Calculated properties

Formula  Symmetry  Case  Functional  Remark  Result
RbTl$_2$NbSe$_4$  I$\bar{4}$2m  P = 3 GPa  HSE06  -  calculated lowest direct band-gap energy E$_{dir}$ 2.412 eV
ZnYScSSe3  P1  with the lattice vectors of ZnScInSSe3  PBEsol  -  calculated lowest direct band-gap energy E$_{dir}$ 2.110 eV
InSb$_2$O$_4$Br  P4/mmm  -  M11  -  calculated lowest direct band-gap energy E$_{dir}$ 7.153 eV; median optical transition energy 11.54 eV
PF3  Ama2  -  B3PW91  -  calculated lowest direct band-gap energy E$_{dir}$ 7.896 eV
cadmium aluminate  P$\bar{4}$2m  lattice fixed to that of CdGa$_2$O$_4$  TASK  -  calculated lowest direct band-gap energy E$_{dir}$ 4.062 eV
BaSiP$_2$O$_8$  C2/m  -1% [010] uniaxial strain  PBEsol  -  calculated lowest direct band-gap energy E$_{dir}$ 5.584 eV
TlSiS$_3$  P$\bar{3}$1m  +1.5% biaxial strain parallel to (0001)  HSE06+D3(BJ)  -  calculated lowest direct band-gap energy E$_{dir}$ 1.698 eV; strain energy 4.325 meV atom⁻¹; half-trace of the in-plane stress tensor (compression negative) 2.114 GPa
ScAgSeTe  R-3m  on the lattice of YAgSeTe  LDA  -  calculated lowest direct band-gap energy E$_{dir}$ 1.030 eV
zinc silicon nitride  I$\bar{4}$2d  biaxially strained by +2.4% in the (001) plane, cell otherwise fixed  PBEsol  -  calculated lowest direct band-gap energy E$_{dir}$ 3.036 eV
Li$_3$LaSb$_2$  P$\bar{3}$m1  lattice fixed to that of Li$_3$LaBi$_2$  HSE06  -  calculated lowest direct band-gap energy E$_{dir}$ 1.209 eV
HfPt$_4$S$_{10}$  C2/m  -  WC  -  calculated lowest direct band-gap energy E$_{dir}$ 0.913 eV
MgCd2PbSSe3  Pm  on the lattice of MgCd2HgSSe3  HSE06  doubtful  calculated lowest direct band-gap energy E$_{dir}$ 2.440 eV